Computed values

The point defect Cr_Ge in diamond-cubic germanium (Fd-3m) (at the measured lattice, charge 0, spin 1, about Td symmetry, nucleus: Cr with 4 Ge at 2.47 to 2.48 Å, part of the defect and with the most spin) was studied in r2SCAN on HSE06 geometries (remark: not checked against measurements; may be spin-contaminated), where its quadrupole coupling eQVzz/h of ⁵³Cr equals 0.00 MHz. The point defect Cr_Hf in hafnium zirconate (Pc) (polar orthorhombic phase, Hf and Zr in alternate (001) planes, charge -1, spin 3/2, about C1 symmetry, nucleus: Cr with 6 O at 1.94 to 2.21 Å, part of the defect and with the most spin) was studied in hybrid DFT (HSE06) (remark: not checked against measurements), where its quadrupole coupling eQVzz/h of ⁵³Cr equals -6.82 MHz and its field-gradient asymmetry η equals 0.35.